First-principles data

With r2SCAN meta-GGA, we obtain for Al_Zn in RhSnZn (space group No. 216) (1 out of 8) an a-axis lattice constant of 6.076 Å, an average distance from the dopant site to its 4 nearest neighbors of 2.593 Å and a relative change in volume per atom of 0.067 %.